Formula, Space group, Case, Method, Remark, Result
C, Fd-3m, "Zr on C's site, in its lowest form at each charge", DD-r2SCAN, -, "(+/0) donor level above the valence band 0.60 eV; pressure coefficient of ε(+1/0) − EV 1 meV/GPa; pressure coefficient of the (+1/0) transition level relative to the conduction band, as depth below the CBM 5 meV/GPa"
cubic strontium titanium trioxide, No. 221, Ag-for-Ti substitution, DD-RSH-CAM, less sure for a partly filled d or f shell, (+/-) transition level above the valence band 1.07 eV; (+/-) transition level below the conduction band 3.20 eV; (-/2-) double acceptor level above the valence band 1.77 eV; (-/2-) double acceptor level below the conduction band 2.50 eV; (2-/3-) triple acceptor level above the valence band 2.51 eV; (2-/3-) triple acceptor level below the conduction band 1.75 eV
wurtzite gallium mononitride, No. 186, "Ir-for-Ga substitution, lowest-energy configuration for each charge state", hybrid DFT (HSE06), not checked against measurements, "(2+/+) double donor level above the valence band 1.37 eV; pressure coefficient of ε(+2/+1) − EV -7 meV/GPa; pressure coefficient of the (+2/+1) transition level relative to the conduction band, as depth below the CBM 45 meV/GPa"
monoclinic gallium sesquioxide, -, "Ir-for-Ga substitution, lowest-energy configuration for each charge state", DFT (r2SCAN), not checked against measurements, "(2+/+) double donor level above the valence band 0.50 eV; pressure coefficient of ε(+2/+1) − EV -2 meV/GPa; pressure coefficient of the (+2/+1) transition level relative to the conduction band, as depth below the CBM 47 meV/GPa"
zinc-blende ZnSe, No. 216, Re-for-Zn substitution, r2SCAN with HSE06 band edges, "spin-orbit coupling matters here, and is left out; less sure for a partly filled d or f shell; a charge may not be stable; an unsure finite-size correction; the host's gap may be too narrow", (3+/2+) triple donor level above the valence band 0.12 eV; (3+/2+) triple donor level below the conduction band 2.30 eV
4H-carborundum, No. 186, "Mg–Sc complex (Mg_Si–Sc_Si), lowest-energy configuration for each charge state", DFT (r2SCAN), the spin is unsure; not checked against measurements, "(0/-) acceptor level above the valence band 0.40 eV; pressure coefficient of ε(0/-1) − EV -1 meV/GPa; pressure coefficient of the (0/-1) transition level relative to the conduction band, as depth below the CBM 3 meV/GPa"
monoclinic diarsenic triselenide, -, Ag in an interstitial position, hybrid DFT (HSE06), a lower state may be missing; less sure for a partly filled d or f shell; this method missed its lab check, (+/-) transition level above the valence band 1.76 eV; (+/-) transition level below the conduction band 0.28 eV
BiSbTe3, No. 10, "Cd-for-Sb substitution, alloy with an ordered atomic arrangement", HSE06 + a hydrogenic model with r2SCAN's band mass, "an unsure finite-size correction; spin-orbit coupling matters here, and is left out; this method missed its lab check", (0/-) acceptor level above the valence band 0.00 eV; (0/-) acceptor level below the conduction band 0.63 eV
MgO (magnesium monoxide), No. 225, "Hg-for-Mg substitution, net magnetization 1 μB (q = +1), 0 μB (q = 0)", DFT (r2SCAN), this method missed its lab check, (+/0) donor level above the valence band 0.48 eV; (+/0) donor level below the conduction band 5.21 eV
H adatom on a freestanding 2H-MoS2 monolayer, -, -, hybrid DFT (HSE06), a charge is only barely stable; such values missed their lab check, (0/-) acceptor level above the valence band 2.13 eV; (0/-) acceptor level below the conduction band 0.09 eV; absolute (0/-1) transition level (vacuum level = 0) -4.25 eV
Cu_Sn point defect in suspended monolayer 1T-SnS2, -, -, hybrid DFT (HSE06), a charge is only barely stable; such values missed their lab check, (-/2-) double acceptor level above the valence band 2.42 eV; (-/2-) double acceptor level below the conduction band 0.11 eV; absolute (-1/-2) transition level (vacuum level = 0) -5.02 eV
luzonite AlGa3As4, -, "K-for-Ga substitution, alloy with an ordered atomic arrangement", DD-RSH-CAM, -, (+/0) donor level above the valence band 0.35 eV; (+/0) donor level below the conduction band 1.54 eV
monoclinic HfO2, P21/c, "Y on Hf's site next to interstitial Cu, in its lowest form at each charge", DFT (r2SCAN), not checked against measurements, "(+/0) donor level above the valence band 1.96 eV; pressure coefficient of ε(+1/0) − EV -20 meV/GPa; pressure coefficient of the (+1/0) transition level relative to the conduction band, as depth below the CBM 25 meV/GPa"
rutile (titanium(IV) oxide), -, "Pd-for-Ti substitution, net magnetization 2 μB (q = +2), 1 μB (q = +1)", DD-r2SCAN, the same atoms are lower as another defect; depends on the cell's size; the host itself traps this carrier about as well, (2+/+) double donor level above the valence band 0.44 eV; (2+/+) double donor level below the conduction band 3.04 eV
wurtzite aluminium nitride, -, "Y-for-Al substitution, net magnetization 1 μB (q = +1), 0 μB (q = 0)", hybrid DFT (HSE06), -, (+/0) donor level above the valence band 0.11 eV; (+/0) donor level below the conduction band 5.48 eV
GaAl3P4, P-43m, "interstitial Ta, an ordered alloy", DD-RSH-CAM, "a lower state may be missing; spin-orbit coupling matters here, and is left out; less sure for a partly filled d or f shell; a charge may not be stable; this method missed its lab check", (3+/2+) triple donor level above the valence band 0.03 eV; (3+/2+) triple donor level below the conduction band 2.43 eV; (0/-) acceptor level above the valence band 2.39 eV; (0/-) acceptor level below the conduction band 0.07 eV
α-quartz silicon(IV) oxide, -, "Sn–vacancy complex (Sn_Si–Va_Si), μ_tot(q = -1) = 1 μB, μ_tot(q = -2) = 0 μB, q = -2 in a metastable atomic configuration", DD-r2SCAN, the same atoms are lower as another defect; it has rearranged away from the named sites, (-/2-) double acceptor level above the valence band 5.67 eV; (-/2-) double acceptor level below the conduction band 4.91 eV
hafnon (hafnium(IV) silicate), -, Ar in an interstitial position, hybrid DFT (HSE06), the carriers may be the host's own; a lower state may be missing; the guest may have taken a host atom's site; the host's gap may be too narrow; this method missed its lab check, (2+/0) transition level above the valence band 1.70 eV; (2+/0) transition level below the conduction band 5.55 eV
1T-HfS2, P-3m1, "vanadium (V, which isn't a vacancy) on Hf's site", hybrid DFT (HSE06), less sure for a partly filled d or f shell; a charge may not be stable; this method missed its lab check, (-/2-) double acceptor level above the valence band 1.77 eV; (-/2-) double acceptor level below the conduction band 0.09 eV
diamond cubic elemental silicon, -, "Pt–Sn complex (Pt_Si–Sn_Si), lowest-energy configuration for each charge state", DFT (r2SCAN), the spin is unsure; one charge would lose its carrier to a band, "(0/-) acceptor level above the valence band 0.78 eV; pressure coefficient of ε(0/-1) − EV 3 meV/GPa; pressure coefficient of the (0/-1) transition level relative to the conduction band, as depth below the CBM -21 meV/GPa"
cassiterite (tin(IV) oxide), -, "N-for-O substitution, net magnetization 1 μB (q = 0), 0 μB (q = -1)", hybrid DFT (HSE06), -, (0/-) acceptor level above the valence band 2.48 eV; (0/-) acceptor level below the conduction band 0.38 eV
CdMg3Te4, No. 215, "As-for-Te substitution, alloy with an ordered atomic arrangement", DD-RSH-CAM, "spin-orbit coupling matters here, and is left out; a charge may not be stable; this method missed its lab check", (3+/+) transition level above the valence band 0.24 eV; (3+/+) transition level below the conduction band 3.12 eV; (+/0) donor level above the valence band 0.89 eV; (+/0) donor level below the conduction band 2.46 eV; (0/-) acceptor level above the valence band 0.91 eV; (0/-) acceptor level below the conduction band 2.44 eV